| Crystal | Case | Theory | Remark | Rh 3d5/2 core-level binding energy (CLBE, Fermi-level reference, aligned to one measured peak) [eV] | Binding energy offset of the rhodium 3d5/2 photoemission peak from the substrate's own peak [eV] |
|---|---|---|---|---|---|
| bare Rh(111) | surface Rh atom (bonded to 9 Rh, and to Cl and Si of the adsorbate; 0.1 Å above the adsorbate-free surface's top heavy atom) beside reacted SiH2Cl2 (split into Cl2Si (on Rh) and 2 × H (on Rh)), coverage 1.01 per nm² | RPBE ΔSCF on r2SCAN+rVV10 geometries | its lab check passed, but had no case like this; other products may be lower | 306.93 | -0.29 |